Computed values

formula, space group, case, method, remark, result
α-cristobalite SiO2(101) with 4.9 Q³ silanols/nm², -, "surface O atom (bonded to Si, and to Hf of the adsorbate; 0.4 Å below the adsorbate-free surface's top heavy atom) beside the adsorbed product of the step O-Hf(C5H5)(NMe2)2* + H2O → O-Hf(C5H5)(NMe2)(OH)* + HNMe2 (earlier: HfCp(NMe2)3 binds at O-H and loses NMe2 as HNMe2), coverage 0.61 per nm²", r2SCAN on r2SCAN+rVV10 geometries, the product may have lower forms, "O Bader charge (ground state) -1.48 e; QTAIM charge of O in the presence of the core hole, including the hole's charge -0.85 e"
MoCpN adsorbed on Mo(111), -, -, RPBE//rev-vdW-DF2, the same calculation in rev-vdW-DF2 missed its lab check, "formation energy relative to Mo(s), CH4(g), NH3(g) and H2(g) 4.76 eV"
GaN (gallium nitride), -, "Ni_Ga center, charge 0, spin 3/2, about C3v symmetry, nucleus: Ni with 4 N at 1.94 to 1.95 Å, part of the defect and with the most spin", PBEsol on HSE06 geometries, not checked against measurements, nickel-61 quadrupolar coupling constant C_Q -0.22 MHz
amorphous InGaZnO4 of low density (4.75 g/cm³), -, "O atom (bonded to 1 In, 1 Ga and 1 Zn; 3.36 Å from the defect) at interstitial H (charge -1; as H on metal; nearest metals In at 1.7 Å, Ga at 2.8 Å, Ga at 3.5 Å and Zn at 3.7 Å)", HSE06 on r2SCAN geometries, "such values missed their lab check; a learned potential made the glass; usually not the lowest form at this charge; the sign means little, as η is near 1", ¹⁷O quadrupolar coupling constant C_Q -4.88 MHz
Ru(0001) with 4.0 F per nm² on its terrace, -, "etch step *RuF5 + *F → RuF6(g) (the Ru is an adatom, and takes F from the terrace), 1.01 nm² cell", rev-vdW-DF2//r2SCAN+rVV10, not checked against measurements, reaction energy to the adsorbed product in its lowest form found 1.25 eV
diamond cubic Si, Fd-3m, "vacancy of Si next to a vacancy of Si, in its lowest form at each charge", hybrid DFT (HSE06), the spin is unsure, "P_min (q = 0), lowest principal value of the elastic dipole tensor P_ij (P > 0 for expansion) -41.7 eV; second-largest principal component of the elastic dipole tensor for charge state 0 (positive if the defect expands the lattice) -6.6 eV; largest principal value of the elastic dipole tensor in charge state 0 (positive for lattice expansion) -4.0 eV"
β-Si3N4, P63/m, "B_i center, charge +1, no free-carrier scattering, 1e20 defects/cm³, averaged over directions", PBEsol (partly with r2SCAN force constants) + T-matrix and Boltzmann transport, the same calculation in r2SCAN missed its lab check on dopants that give free carriers; the defect's scattering is probably a little low; this method makes the pure crystal's conductivity far too high, defect-induced thermal resistivity at 300 K 5.6 m K/kW
a-Al2O3 with OH coverage of 7.2 nm⁻², -, "surface O atom (bonded to H and Al, and to Ga of the adsorbate; level with the adsorbate-free surface's top heavy atom) beside intact adsorbed GaMe3, coverage 0.90 per nm²", r2SCAN ΔSCF on r2SCAN+rVV10 geometries, "its lab check passed, but had no case like this; one small patch, and a learned potential made the glass; the surface is metastable, as it has a lower form; a bond of the surface opens", "O 1s core ionization energy (relative to the vacuum level of the surface with no adsorbate, calibrated using one experimental peak) 537.04 eV; E_B(O 1s) − E_B(substrate O 1s) 1.01 eV; initial-state part of BE(O 1s) − BE(substrate O 1s) 0.31 eV; final-state term of ΔE_B(O 1s) relative to the substrate peak 0.70 eV"
"Sc:Hf0.5Zr0.5O2 in the non-polar Pbcn phase, with Sc on 6.25% of cation sites and compensating V_O on 1.56% of O sites", -, "clamped to the polar phase's (001) plane at -2% biaxial strain, in its own lowest orientation, one quasi-random Hf15Zr15Sc2O63 cell", DFT (r2SCAN), not checked against measurements, relative energy (polar Pca2_1 film = 0) 33.7 meV per formula unit
amorphous In-Ga-Zn oxide (In:Ga:Zn = 1:1:4), -, "Zn atom (with a share of the trapped electrons; neighbours O at 1.96 and 1.97 Å; nearest metal Zn at 2.42 Å; 1.66 Å from the defect) at an O vacancy holding one H (charge -1; as H on metal; the missing O was bonded to 4 Zn; nearest metals Zn at 1.5 Å, Zn at 1.7 Å, In at 2.1 Å, Zn at 2.7 Å and Zn at 3.3 Å)", DFT (r2SCAN), "not checked against measurements; a learned potential made the glass; it may ionize in a larger cell; metals trap two of the electrons, and in HSE06 such forms are almost never as stable as charge +1; without the cell's charged background, about 0.2 eV higher per unit of positive charge; with the core hole its sign may differ", initial-state contribution to the Zn 1s binding energy shift from the average over Zn atoms in the defect-free film 0.56 eV; initial-state ΔBE(Zn 1s) vs. the same atom without the defect 0.57 eV
tetragonal PbTiO3, P4mm, Ta on Pb's site, hybrid DFT (HSE06), -, "PL FWHM (300 K, hole capture, initial charge +2) 0.58 eV"
"slab model of the monoclinic HfO2 (001) surface (P21/c, free-standing, 6 cation layers)", -, with 1 H2O taken up on each face per 26 Å² cell, HSE06 on r2SCAN+rVV10 geometries, not checked against measurements, "relative energy (references: bulk monoclinic P21/c and free H2O, 0 K) 125.7 meV per cation"
Mn at the Mo(110)/TaN(0001) coincidence interface with Ta-terminated WC-type TaN, -, "one solute atom per 1.05 nm², matched at 15:14 surface cells, rotated by 0.4°, TaN strained by 1.4% and -0.7%", DFT-PBEsol, "not checked against measurements; an idealized interface, with no sites tried inside the TaN", "segregation energy at the most stable site, relative to a substitutional site in bulk Mo (negative = favorable segregation) -0.15 eV"
LuSi, Cmcm, "interstitial Lu, in an open site, not as a dumbbell, lowest such form found", DFT (r2SCAN), -, defect relaxation volume (96-site supercell) 24.9 Å³; Bader charge of the Lu interstitial 0.57 e
P21/c Hf0.5Zr0.5O2 with 6.25% of the cations replaced by Ce, -, "clamped to the polar phase's (001) plane at 0% biaxial strain, in its own lowest orientation, one quasi-random Hf15Zr15Ce2O64 cell", DFT (LDA), not checked against measurements, relative energy (polar Pca2_1 film = 0) -24.0 meV per formula unit
"a Si dangling bond (backed by one Ge, one O and one Si) with added OH near the interface of HfO2/SiO2 on Si0.75Ge0.25(001) strained to Si", -, "0.6 Å into the Si0.75Ge0.25 from interface 1, the upper (001) face of Si0.75Ge0.25 against SiO2", HISS, one site in one model; shallow levels aren't counted; a lower structure may be missing, lowest-energy charge state over the entire Si0.75Ge0.25 bandgap 0.00 e